Task: estimate the WC result for C3Nb2V [Immm] (remark: doubtful: it includes the strain energy of another functional's geometry).
Answer: E_mix (ref. NbC and VC, both Fm-3m) 54.92 meV/atom